{"compound": "V2Pd4Cu", "space_group": "Immm, no. 71", "method": "r2SCAN meta-GGA", "shear modulus [GPa]": 75, "Young's modulus [GPa]": 198}